compound	space group	system	theory	remark	result	experiment
Hf-Zr-In compound Hf$_{3}$ZrIn$_{3}$	P6$_{3}$/m	neutral interstitial boron (B$_\text{i}$), 28-atom cell	HSE12	-	density of states within about 0.4 eV of the Fermi level 0.412 states/eV per atom	-
Ta$_{2}$BSe$_{2}$	R$\bar{3}$m	two-dimensional (2D) nanosheet, 2 layers	HISS	doubtful	work function 5.47 eV	-
barium gold copper arsenide (Ba$_{2}$AuCuAs$_{2}$)	P$\bar{6}$m2	lead-on-copper substitution (PbCu), 1 in 4	r2SCAN	-	density of states within about 0.4 eV of the Fermi level 0.222 states/eV per atom	-
InGa5Se2S4	Cm	-	LAK	doubtful: it includes the strain energy of another functional's geometry	formation energy -0.78 eV/atom	-
magnesium tin oxide (Mg$_{2}$Sn$_{3}$O$_{8}$)	C2/m	-	AK13	-	calculated band gap 3.95 eV	-
Ta-W compound Ta$_{4}$W$_{3}$	R$\bar{3}$m	scandium-on-tantalum substitution (ScTa) (next to 5 Ta and 3 W), 1 in 16	HSE06	-	substitution energy 1.08 eV	-
Ge3Si	R3m	neutral Ge vacancy (site 4 of 6), 72-atom cell, Ge-rich	r²SCAN+SOC	doubtful: it includes the strain energy of another functional's geometry	formation energy 2.57 eV	-
hexagonal pentatitanium trisilicide	-	-	rSCAN	-	density of states within about 0.4 eV of the Fermi level 0.651 states/eV per atom	-
Cd$_{5}$ZnS$_{4}$Te$_{2}$	P3m1	phosphorus-on-tellurium substitution (PTe) (site 2 of 2), 1 in 8	r²SCAN+rVV10	doubtful: the moment doesn't fit the electron count, so bands are partly filled on this k-mesh	net spin moment of the cell 0.556 μB; largest spin moment on one atom 0.120 μB	-
iridium palladium germanide (IrPdGe$_{2}$)	Pmn2$_{1}$	(100) face, 3.6 Å film	LDA	-	work function 4.89 eV	-
Mg-Sc-Pt compound MgScPt	P$\bar{6}$2m	-	PET-OMat-S (machine-learned potential)	-	elastic constant C44 40.10 GPa; Poisson's ratio (Hill average) 0.381; longitudinal speed of sound in a polycrystal 4.059 km/s; transverse speed of sound in a polycrystal 1.777 km/s; elastic Debye temperature 223.2 K	-
TiCu2	Fd-3m	Sc substituting for Ti, 1 in 8	v2-sregTM	-	density of states within about 0.4 eV of the Fermi level 1.054 states/eV per atom; spin polarisation near the Fermi level 29.33 %; net spin moment of the cell 11.87 μB; largest spin moment on one atom 1.095 μB	-
1T-hafnium ditelluride	P$\bar{3}$m1	ruthenium-on-hafnium substitution (RuHf), 1 in 9	rVV10	-	substitution energy 2.46 eV	-
scandium hafnium nitride (Sc$_{2}$HfN$_{3}$)	P$\bar{3}$m1	-	SCAN	-	density of states within about 0.4 eV of the Fermi level 0.172 states/eV per atom	-
ytterbium silver mercury germanide (Yb$_{3}$Ag$_{2}$HgGe$_{3}$)	Amm2	-	r2SCAN	doubtful	lattice constant a 4.271 Å; lattice constant b 12.35 Å	-
1T-palladium ditelluride	-	-	r²SCAN+SOC	-	density of states within about 0.4 eV of the Fermi level 0.458 states/eV per atom	-
niobium phosphide	P2$_{1}$/m	-	r2SCAN	-	lattice constant a 3.201 Å; lattice constant b 4.323 Å; lattice constant c 4.733 Å; density 6.675 g/cm³; mean distance to the nearest neighbour 2.512 Å; mean distance from Nb to its 7 nearest neighbours 2.620 Å	NbP (tetragonal, I41md): density = 6.5 g/cm³ (298 K)
W-Cu compound WCu$_{4}$	C2/m	-	r2SCAN	doubtful: the cells may differ in a second way, such as a distortion that only some of them made, so their differences needn't come from the stated change	lattice constant a 4.478 Å; lattice constant b 2.702 Å	-
La6Rh2CoAu	R3	neutral Rh vacancy (next to 1 Au and 6 La), 30-atom cell	r2SCAN	-	density of states within about 0.4 eV of the Fermi level 0.900 states/eV per atom	-
Ga6PAs5	P31m	neutral As vacancy (site 1 of 2), 36-atom cell	r²SCAN+D3(BJ)	doubtful	net spin moment of the cell 0.250 μB; largest spin moment on one atom 0.033 μB	-
CsEuF3	Pm-3m	La substituting for Eu, 1 in 8	r2SCAN	-	net spin moment of the cell 49.45 μB; largest spin moment on one atom 6.595 μB	-
Ru-Pt-Ni-Al compound RuPtNi$_{2}$Al$_{2}$	P4mm	-	PBEsol	-	density of states within about 0.4 eV of the Fermi level 0.848 states/eV per atom	-
barium silver fluoride (BaAgF$_{6}$)	C2/m	(010) face, 7.7 Å film	r2SCAN	-	surface energy 0.22 J/m2	-
Cd4Se3Te	R3m	-	r2SCAN	-	calculated smallest direct gap 0.505 eV	-
Ti-Nb-Rh compound Ti$_{4}$Nb$_{4}$Rh	I4/mmm	-	r2SCAN	-	density of states within about 0.4 eV of the Fermi level 1.286 states/eV per atom	-
hafnium gallium antimonide (Hf$_{6}$GaSb$_{2}$)	P$\bar{6}$2m	(10$\bar{1}$0) face, 13.0 Å film	r2SCAN	-	surface energy 1.72 J/m2	-
calcium lanthanum aluminum nitride (Ca$_{2}$LaAlN)	P4/mmm	neutral lanthanum-on-calcium antisite defect (LaCa), 30-atom cell, from the pure elements	r²SCAN+rVV10	-	formation energy -0.74 eV	-
YScAsTe(11$\bar{2}$0) slab	R3m	4.0 Å film	LDA	-	density of states within about 0.2 eV of the Fermi level 0.797 states/eV per atom	-
scandium aluminum nitride (ScAlN$_{2}$)	P2/m	neutral vacant nitrogen site (VN) (site 2 of 4), 48-atom cell	mTASK	-	calculated gap between filled and empty levels 0.000 eV	-
Cr3Ta2NbC6	P3m1	P substituting for C (site 5 of 6), 1 in 24	HSE06	-	net spin moment of the cell 22.87 μB; largest spin moment on one atom 2.305 μB	-
Zr$_{3}$Pd$_{4}$Ge$_{2}$Si$_{2}$	C2/m	gallium-on-silicon substitution (GaSi), 1 in 6	PBEsol	-	substitution energy 0.56 eV	-
Si$_{11}$Ge	C2	-	r2SCAN	-	shear modulus (Hill average) 68.36 GPa; Young's modulus (Hill average) 161.0 GPa; Poisson's ratio (Hill average) 0.177; Vickers hardness (empirical estimate) 10.32 GPa; longitudinal speed of sound in a polycrystal 7.819 km/s; transverse speed of sound in a polycrystal 4.896 km/s	-